Formula  Symmetry  Case  Functional  Remark  Electron affinity [eV]
CaO$_3$  -  slab model of the (010) surface, thickness of about 9 Å, with substitution of the outermost O by S  v2-sregTM  -  3.8
(110) NaTl$_2$AlF$_6$ surface  Fm$\bar{3}$m  8.8-Å-thick slab  HSE06  -  2.4
(010) Na$_3$ErCl$_6$ surface  P2$_1$/c  3.6-Å-thick slab  HISS  -  3.8
(010) Cd$_2$ZnS$_2$Te surface  Cm  6.2-Å-thick slab  BEEF-vdW  -  4.1
AlGaSe4Sr  P4/nbm, #125  (101) facet, 9.6 Å film  r²SCAN  -  3.5
(100) Tl$_3$In$_2$I$_5$ surface  C2/m  14.0-Å-thick slab  LDA  doubtful: the cells may differ in a second way, such as a distortion that only some of them made, so their differences needn't come from the stated change  3.7
PtS2  Pbca  sheet, 2 layers  HSE06  -  3.5
(11$\bar{2}$0) rhombohedral KO$_3$I surface  -  6.2-Å-thick slab  PBEsol  -  3.0